Simulation summary

1. GaIn3Se2S2 (No. 160): PBEsol+D3 calculated bandgap energy 0.49 eV